{"compound": "alpha-GeSe", "space_group": "Pnma", "system": "Pb on Ge's site", "method": "r2SCAN+rVV10", "Bader charge of the Pb atom (defect charge 0) [e]": 0.90}
{"compound": "Al2O3(1-102) (α phase, clean surface)", "system": "etch step COF2(g) → COF (on 1 Al and 1 O) + F (on 1 Al) (COF2 breaking its C-F bond), simulation box with 1.22 nm² in-plane area", "method": "r2SCAN+rVV10", "remark": "not checked against measurements", "adsorption energy before reaction (negative if bound) [eV]": -0.53, "reaction energy (from the separated reactants to the product) [eV]": -2.72}
{"compound": "rutile O2Ti", "system": "Hg_Ti, charge -1, spin 1/2, about Ci symmetry, nucleus: O with 3 Ti at 1.95 to 1.96 Å, 4.55 Å from the atom with the most spin, mean of 2 alike", "method": "DD-PBE0 on HSE06 geometries", "remark": "this charge is never the stable one", "isotropic ¹⁷O hyperfine coupling a [MHz]": -2.53, "axial ¹⁷O hyperfine coupling b (A∥ = a + 2b) [MHz]": -0.89, "quadrupole coupling eQVzz/h of ¹⁷O [MHz]": 1.31, "net spin on the atom (in its Voronoi cell) [electrons]": 0.005}
{"compound": "clean InAs(001) beta2(2x4)", "system": "reaction Sb(CH3)3(g) → Sb(CH3)2* + CH3* (dissociative adsorption) at the two atoms of one dimer (bare As and bare As), top dimer, 2.96 nm² surface cell", "method": "RPBE//r2SCAN+rVV10", "remark": "r2SCAN+rVV10 missed its lab check on barriers; a higher saddle may lie on the way; the adsorbed state is at another site; the saddle covers only part of the step", "activation barrier (from the adsorbed state) [eV]": 2.18}